DFT results

interstitial H near the interface of SiO2 on Si0.75Ge0.25(110) strained to Si, 0.2 Å into the Si0.75Ge0.25 from interface 1, bonded to 1 Si at charge +1, bonded to 1 Si at charge -1 | TASK (remark: one site in one model; a metastable level in HSE06; its rebonding leaves an atom further out short of a bond; its depth differs with its charge; the same calculation in HSE06 missed its lab check) | transition level above valence band of Si0.75Ge0.25 (0/-1) 0.14 eV